PdCo<sub>4</sub>CeP<sub>3</sub> (space group Cmcm) by r2SCAN => magnetization M 0.57 Bohr magnetons per atom